Computed values

r²SCAN+rVV10 gives a gain peak (mostly the O-C stretch of CH3 bonded to O; the higher in wavenumber of 2 such) in the infrared difference spectrum (after less before, reacting groups only, field normal to the surface, 20 cm-1 line width) of the step O-H* + O-Hf(OMe)3* → (O)2Hf(OMe)2* + MeOH (earlier: Hf(OMe)4 monomer binds at O-H and loses OMe as MeOH) on amorphous SiO2 with 4.1 OH per nm² (1.5 nm² cell) (remark: such values missed their lab check in r2SCAN+rVV10; one small patch, and a learned potential made the glass; the product may have lower forms) a harmonic wavenumber of 1128 cm-1.
DFT (r2SCAN) gives the N–N complex (N(O)–N(O)) in alpha-quartz germanium dioxide (charge +1, C1 symmetry, local vibrational mode: the 4th highest of 5, in a phonon gap) (remark: its lab check passed, but had no case like this) a harmonic wavenumber of 419 cm-1, a harmonic wavenumber (¹⁵N in place of ¹⁴N at both of the defect's N) of 410 cm-1 and a harmonic wavenumber (¹⁸O in place of ¹⁶O at a nearby O) of 415 cm-1.
r²SCAN+rVV10 gives the band of the scissor of CH2 bonded to C and Ru (mixed with the C-C stretch of CH2 bonded to C and Ru; 2 modes per cell) at the reacting site after the step Ru(dmbd)(CO)3 → Ru(dmbd)(CO)2* + CO* (dmbd = 2,3-dimethylbutadiene) on uncovered (110) face of molybdenum (lateral cell size 1.1 nm²) (remark: such values missed their lab check in r2SCAN+rVV10; the product may have lower forms) a harmonic wavenumber (intensity-weighted mean) of 1499 cm-1.
DFT-PBEsol predicts that the band of the symmetric W-O stretch of O bonded to Ga and W (mixed with the Ga-O stretch of O bonded to Ga and W; one mode per cell) at the reacting site after the step O-H* + O-WF5* → (O)2WF4* + HF (earlier: WF6 binds at O-H and loses F as HF) on amorphous InGaZnO4 surface with 6.9 OH groups per nm² (lateral cell size 1.2 nm²) (remark: such values missed their lab check in r2SCAN+rVV10; one small patch, and a learned potential made the glass; the product may have lower forms) has a harmonic wavenumber of 888 cm-1.
RPBE at r²SCAN's lattice gives the As–H complex (As(Ga)–H(i)) in zinc-blende gallium arsenide (charge -1, C3v symmetry, local vibrational mode: the 2nd highest of 2, a bend or wag of H across its bond to As, 2-fold degenerate) a harmonic wavenumber (64-site cell, one k-point) of 719 cm-1.
PBEsol at r²SCAN's lattice predicts that the B–H complex (B(Si)–H(i)) in 3C-silicon carbide (3C polytype, charge 0, C3v symmetry, local vibrational mode: the 2nd highest of 2, in a phonon gap) (remark: its lab check passed, but had no case like this) has a harmonic wavenumber of 653 cm-1.
RPBE at r²SCAN's lattice predicts that the N–vacancy complex (N(O)–V(Y)) in cubic yttrium oxide (charge +1, C1 symmetry, local vibrational mode: the 3rd highest of 3 found about its light atoms) (remark: its lab check passed, but had no case like this; the defect has a further local mode, which wasn't calculated; may lie within the host's longitudinal optical band) has a harmonic wavenumber of 619 cm-1.
DFT-PBEsol predicts that the band of the rock of GeH2 bonded to two Ge (mixed with the wag of H bonded to Ge and Si; one mode per cell) at the reacting site after the step Ge2H6(g) → Ge2H5* + H* (at the two atoms of one dimer (bare Ge and bare Ge)) on bare silicon (001) surface with a 2×1 reconstruction (lateral cell size 2.4 nm²) (remark: the product may have lower forms) has a harmonic wavenumber of 320 cm-1.
r²SCAN+rVV10 predicts that the band of the rock of CH3 bonded to Si (the 3rd highest in wavenumber of 3 such; one mode per cell) at the reacting site after the step SiMe3(NMe2) → SiMe3* + NMe2* on uncovered (111) face of copper (lateral cell size 0.9 nm²) (remark: such values missed their lab check in r2SCAN+rVV10; the product may have lower forms) has a harmonic wavenumber of 683 cm-1 and a harmonic wavenumber with D in place of H of 511 cm-1.
RPBE predicts that the B–F complex (B(Ge)–F(i)) in alpha-germanium (at the measured lattice, charge 0, Cs symmetry, local vibrational mode: the 2nd highest of 4, an asymmetric Ge-B-Ge stretch) has a harmonic wavenumber (64-site cell, one k-point) of 594 cm-1.
HSE06 at r²SCAN's lattice gives the B–Sc complex (B(Mg)–Sc(Mg)) in MgO (magnesium oxide) in Fm-3m (charge +2, Cs symmetry, local vibrational mode: the 3rd highest of 4, mostly of atoms other than the defect's B) (remark: its lab check passed, but had no case like this) a harmonic wavenumber of 878 cm-1.
r²SCAN+rVV10 gives the band of the rock of CH2 bonded to C and two Ru (mixed with the wag of CH2 bonded to C and two Ru; twist of CH2 bonded to C and two Ru; the highest in wavenumber of 3 such; one mode per cell) at the reacting site after the step Et* → CH2=CH2* + H* (earlier: Et is adsorbed alone) on uncovered (0001) face of ruthenium (lateral cell size 1.0 nm²) (remark: such values missed their lab check in r2SCAN+rVV10; the product may have lower forms) a harmonic wavenumber of 1119 cm-1 and a harmonic wavenumber with D in place of H of 888 cm-1.
r²SCAN+rVV10 gives a gain peak (mostly the O-H stretch of hydrogen-bonded OH bonded to two Hf; the lower in wavenumber of 2 such) in the infrared difference spectrum (after less before, reacting groups only, field normal to the surface, 20 cm-1 line width) of the step O-H* + Si2Cl6 → O-Si(SiCl3)Cl2* + HCl (SiCl3 = trichlorosilyl) on hydroxylated (-111)-oriented monoclinic HfO2 surface with 2.3 × 10¹⁴ terminal and 2.3 × 10¹⁴ bridging OH per cm² (lateral cell size 1.3 nm²) (remark: such values missed their lab check in r2SCAN+rVV10; the product may have lower forms) a harmonic wavenumber of 3249 cm-1.
PBEsol at r²SCAN's lattice gives Al on Sc's site next to N on O's site in cubic Sc2O3 in Ia-3 (charge +4, C1 symmetry, local vibrational mode: the 2nd highest of 6 found about its light atoms, an asymmetric O-N-O stretch) (remark: its lab check passed, but had no case like this) a harmonic wavenumber of 1071 cm-1.
DFT-PBEsol gives the band of the symmetric N-H stretch of weakly hydrogen-bonded NH2 bonded to Si (5 modes per cell) at the reacting site before the step N-MoF5* + N2H4 → N-MoF4(NHNH2)* + HF (earlier: MoF6 binds at N-H and loses F as HF; one surface proton had also moved) on (0001) face of beta-Si3N4 carrying 6.0 NH2 sites and 6.0 NH sites per nm² (lateral cell size 1.5 nm²) (remark: such values missed their lab check in r2SCAN+rVV10) a harmonic wavenumber (intensity-weighted mean) of 3407 cm-1.
DFT-PBEsol gives N on Se's site next to O on Se's site in 2H-WSe2 in P63/mmc (2H polytype, at the measured lattice, charge -1, C3v symmetry, local vibrational mode: the 2nd highest of 5, 2-fold degenerate) a harmonic wavenumber of 550 cm-1.